DFT results

Mg replacing Ag in RbAgHgSe<sub>2</sub> (C2/m) (1 in 6) was studied in SevenNet-0 (machine-learned potential), where its substitution energy equals -1.87 eV.